{"compound": "Ga2BAs3", "space_group": "I-4m2", "system": "(001) biaxial strain, ε = +3%", "method": "r²SCAN", "energy difference ΔE with respect to the unstrained lattice [meV atom⁻¹]": 16.46, "mean biaxial stress (tension positive) [GPa]": 4.302}
{"compound": "Mg2Al2Te4Se", "space_group": "P-3m1", "system": "under uniaxial strain of +1% in the [1-100] direction", "method": "r2SCAN+D3(BJ)", "energy difference ΔE with respect to the unstrained lattice [meV atom⁻¹]": 0.577, "axial stress under uniaxial loading (tensile positive) [GPa]": 0.651}
{"compound": "Cu2ZnI4", "space_group": "I-42m", "system": "under uniaxial strain of -1% in the [100] direction", "method": "r²SCAN", "energy difference ΔE with respect to the unstrained lattice [meV atom⁻¹]": 0.197, "axial stress under uniaxial loading (tensile positive) [GPa]": -0.203}
{"compound": "zinc-blende BeS", "system": "under uniaxial strain of +1% in the [110] direction", "method": "r2SCAN+D3(BJ)", "energy difference ΔE with respect to the unstrained lattice [meV atom⁻¹]": 0.715, "axial stress under uniaxial loading (tensile positive) [GPa]": 1.738}
{"compound": "GaN", "space_group": "R3m", "system": "-0.8% biaxial strain in the (0001) plane", "method": "r²SCAN", "energy difference ΔE with respect to the unstrained lattice [meV atom⁻¹]": 2.117, "mean biaxial stress (tension positive) [GPa]": -3.779}
{"compound": "chalcopyrite-type CuPN2", "system": "under uniaxial strain of +2.4% in the [001] direction", "method": "PET-OMat-S (machine-learned potential)", "energy difference ΔE with respect to the unstrained lattice [meV atom⁻¹]": 3.324, "axial stress under uniaxial loading (tensile positive) [GPa]": 4.673}
{"compound": "CaPdAlSi2", "space_group": "I-4m2", "system": "(100) biaxial strain, ε∥ = +3.6%, ε⊥ = 0", "method": "SevenNet-l3i5 (machine-learned potential)", "energy difference ΔE with respect to the unstrained lattice [meV atom⁻¹]": 28.84, "mean biaxial stress (tension positive) [GPa]": 6.545}
{"compound": "Rb2CaThO4", "space_group": "P2/m", "system": "(010) biaxial strain, ε∥ = +3.6%, ε⊥ = 0", "method": "r²SCAN", "energy difference ΔE with respect to the unstrained lattice [meV atom⁻¹]": 22.12, "mean biaxial stress (tension positive) [GPa]": 4.890}
{"compound": "TiP-type ZrAs", "system": "under +3.6% shear between [11-20] and [0001]", "method": "MACE-MPA-0 (machine-learned potential)", "energy difference ΔE with respect to the unstrained lattice [meV atom⁻¹]": 9.634, "stress in shear [GPa]": 4.179}
{"compound": "Mg3ZnSeTe3", "space_group": "Cm", "system": "(100) biaxial strain, ε∥ = +1.5%, ε⊥ = 0", "method": "GGA-PBEsol", "energy difference ΔE with respect to the unstrained lattice [meV atom⁻¹]": 3.884, "mean biaxial stress (tension positive) [GPa]": 1.335}
{"compound": "GaAl2B2N5", "space_group": "Cm", "system": "under +5.4% shear between [001] and [010]", "method": "r²SCAN", "energy difference ΔE with respect to the unstrained lattice [meV atom⁻¹]": 13.14, "stress in shear [GPa]": 8.812}
{"compound": "AlBN2", "space_group": "Pc", "system": "under uniaxial strain of +1% in the [001] direction", "method": "r2SCAN+rVV10", "energy difference ΔE with respect to the unstrained lattice [meV atom⁻¹]": 1.402, "axial stress under uniaxial loading (tensile positive) [GPa]": 5.311}
{"compound": "In6NP4As", "space_group": "R3", "system": "(0001) biaxial strain, ε = +2%", "method": "LDA", "energy difference ΔE with respect to the unstrained lattice [meV atom⁻¹]": 8.571, "mean biaxial stress (tension positive) [GPa]": 2.833}
{"compound": "β-HgS", "system": "(001) biaxial strain, ε = +3%", "method": "Stillinger-Weber (force field)", "energy difference ΔE with respect to the unstrained lattice [meV atom⁻¹]": 10.77, "mean biaxial stress (tension positive) [GPa]": 2.242}
{"compound": "CsRbLiInH6", "space_group": "P3m1", "system": "(0001) biaxial strain, ε = -0.8%", "method": "PET-MAD-S 1.6 (machine-learned potential)", "energy difference ΔE with respect to the unstrained lattice [meV atom⁻¹]": 0.297, "mean biaxial stress (tension positive) [GPa]": -0.357}
{"compound": "PdIn2", "space_group": "I4/mcm", "system": "(100) biaxial strain, ε = +0.8%", "method": "MACE-MPA-0 (machine-learned potential)", "energy difference ΔE with respect to the unstrained lattice [meV atom⁻¹]": 0.749, "mean biaxial stress (tension positive) [GPa]": 0.702}